crystal & space group & case & method & remark & result \\
\hline
Sc$_2$In$_2$GaN$_5$ & R3m, No. 160 & neutral $\mathrm{V_{In}}$ (site 2 of 2), 30 atoms per supercell, pure elements as reference & DFT-PBE & doubtful: it includes the strain energy of another functional's geometry & energy of formation 3.74 eV \\
WMoO$_6$ & Pmc2$_1$, No. 26 & two-dimensional crystal, 2 monolayers & rVV10 & - & average nearest-neighbor distance ⟨d$_{NN}$⟩ 1.791 Å; thickness excluding van der Waals radii 13.57 Å; average layer spacing d$_{avg}$ 7.153 Å \\
NaCoF$_4$ (010) & Cmmm, No. 65 & 10.7 Å thick film & PBEsol+U & - & EA 6.41 eV \\
Sn$_2$PbO$_4$ & P4$_2$/mbc, No. 135 & - & MACE-MPA-0 (machine-learned potential) & - & volume 18.7 Å³/atom \\